Computed values

Formula; Case; Functional; Remark; Result
amorphous InGaZnO4 of low density (5.53 g/cm³); O atom (bonded to 1 In, 1 Ga and 1 Zn at 1.82 to 2.26 Å), defect-free, quenched sample 2; HSE06 on r²SCAN geometries; "such values missed their lab check; a learned potential made the glass"; quadrupole coupling C_Q of ¹⁷O 4.99 MHz
amorphous In-Ga-Zn oxide (In:Ga:Zn = 3:1:2); "O atom (neighbours Ga at 1.84 Å (which has 4 O), Ga at 1.87 Å (4 O), Ga at 2.04 Å (5 O); H at 2.11 Å; 2.11 Å from the defect) at interstitial H (charge -1; as H on metal; nearest metals In at 1.7 Å, Ga at 1.9 Å, Zn at 2.9 Å, Ga at 3.0 Å and Ga at 3.2 Å)"; LAK on r²SCAN geometries; "such values missed their lab check; a learned potential made the glass; usually not the lowest form at this charge"; "quadrupole coupling C_Q of ¹⁷O 5.90 MHz; field-gradient asymmetry η 0.28"
a-InGaZnO (In:Ga:Zn = 1:2:1); "O atom (of a hydroxyl; neighbours Ga at 1.89 Å (which has 4 O), In at 2.31 Å (6 O); H at 1.003 Å; 1.0 Å from the defect) at interstitial H (charge -1; as a hydroxyl; nearest metals Ga at 2.3 Å, In at 2.5 Å, Ga at 2.6 Å, In at 2.8 Å and Ga at 2.9 Å)"; DFT (r2SCAN); "such values missed their lab check; a learned potential made the glass; it may ionize in a larger cell; metals trap two of the electrons, and in HSE06 such forms are almost never as stable as charge +1; includes a lasting rearrangement of the glass"; "quadrupole coupling C_Q of ¹⁷O 5.96 MHz; field-gradient asymmetry η 0.37"
amorphous In-Ga-Zn oxide (In:Ga:Zn = 2:2:1); O atom (bonded to 2 In and 1 Ga at 1.84 to 2.20 Å), defect-free, quenched sample 3; DFT (r2SCAN); "such values missed their lab check; a learned potential made the glass"; "quadrupole coupling C_Q of ¹⁷O 5.34 MHz; field-gradient asymmetry η 0.68"
a-InGaZnO (In:Ga:Zn = 4:2:3); "O atom (bonded to 1 In and 3 Zn; 2.95 Å from the defect) at an O vacancy (charge +2; the missing O was bonded to 1 In, 1 Ga and 1 Zn; nearest metals Zn at 2.2 Å, In at 2.2 Å, Ga at 2.3 Å, Zn at 3.3 Å and In at 3.4 Å)"; LAK on r²SCAN geometries; "such values missed their lab check; a learned potential made the glass; the sign means little, as η is near 1"; quadrupole coupling C_Q of ¹⁷O 1.76 MHz
amorphous-phase In2O3; "O atom (bonded to 4 In; 3.58 Å from the defect) at interstitial H (charge -1; as a hydroxyl; nearest metals In at 2.9 Å, In at 2.9 Å, In at 2.9 Å, In at 3.0 Å and In at 3.0 Å)"; LAK on r²SCAN geometries; "such values missed their lab check; a learned potential made the glass; it may ionize in a larger cell; metals trap two of the electrons, and in HSE06 such forms are almost never as stable as charge +1; includes a lasting rearrangement of the glass"; quadrupole coupling C_Q of ¹⁷O 1.77 MHz
amorphous oxide of In and Ga in the atomic ratio 3:1; "O atom (bonded to 2 In and 1 Ga; 3.35 Å from the defect) at interstitial H (charge -1; as a hydroxyl; nearest metals Ga at 2.4 Å, Ga at 2.5 Å, In at 2.7 Å, Ga at 2.8 Å and In at 3.0 Å)"; DFT (r2SCAN); "such values missed their lab check; a learned potential made the glass; it may ionize in a larger cell; metals trap two of the electrons, and in HSE06 such forms are almost never as stable as charge +1; includes a lasting rearrangement of the glass; the sign means little, as η is near 1"; "quadrupole coupling C_Q of ¹⁷O 4.45 MHz; field-gradient asymmetry η 0.95"
amorphous oxide of In and Zn in the atomic ratio 2:1; "O atom (bonded to 3 In; 3.13 Å from the defect) at an O vacancy holding two H (charge 0; as two H on metals; the missing O was bonded to 4 In; nearest metals In at 2.1 Å, In at 2.2 Å, In at 2.7 Å, In at 3.0 Å and In at 3.5 Å)"; DFT (r2SCAN); "such values missed their lab check; a learned potential made the glass; the structure isn't a minimum in HSE06"; "quadrupole coupling C_Q of ¹⁷O 5.55 MHz; field-gradient asymmetry η 0.32"